CsCl-type FeTi | DFT (r2SCAN) | electrons per atom (filled shells, Ti 3d) 2.9 | band centre from the Fermi level (filled shells, Ti 3d) -2.47 eV | electrons per atom (filled shells, Fe 3d) 7.0 | band centre from the Fermi level (filled shells, Fe 3d) -2.09 eV
KCrSn2Cl8 in P-1 | r2SCAN+U+rVV10 | electrons per atom (filled shells, K 3p) 6.0 | band centre from the valence band top (filled shells, K 3p) -12.27 eV | electrons per atom (filled shells, Cr 3d) 4.5 | band centre from the valence band top (filled shells, Cr 3d) -2.61 eV | electrons per atom (filled shells, Sn 5s) 1.9 | band centre from the valence band top (filled shells, Sn 5s) -4.34 eV
Ac2BiN in P4/nmm | r2SCAN+rVV10 | electrons per atom (filled shells, Bi 6p) 3.6 | band centre from the valence band top (filled shells, Bi 6p) -1.40 eV | electrons per atom (filled shells, N 2p) 3.8 | band centre from the valence band top (filled shells, N 2p) -2.13 eV
NdP5O14 in P21/c | DFT (r2SCAN) | electrons per atom (filled shells, Nd 5d) 1.1 | band centre from the valence band top (filled shells, Nd 5d) -3.63 eV | electrons per atom (filled shells, P 3p) 1.1 | band centre from the valence band top (filled shells, P 3p) -5.90 eV | electrons per atom (filled shells, O 2p) 4.9 | band centre from the valence band top (filled shells, O 2p) -2.99 eV